DFT results

LuNi2Al3 intermetallic (No. 191), relaxed using the r2SCAN functional by r²SCAN => mean Fermi velocity v_F 5.89 ×10⁵ m/s
Os4Al13 (C2/m), r2SCAN structure, axes b < c < a by r²SCAN + spin-orbit coupling => mean Fermi velocity v_F 4.71 ×10⁵ m/s
B33 AlZr, structure optimized with r2SCAN, axes chosen so that b > c > a by PBEsol => mean Fermi velocity v_F 4.86 ×10⁵ m/s
titanium rhenium boride (Ti2ReB2) (No. 127), relaxed using the r2SCAN functional by r²SCAN => mean Fermi velocity v_F 5.84 ×10⁵ m/s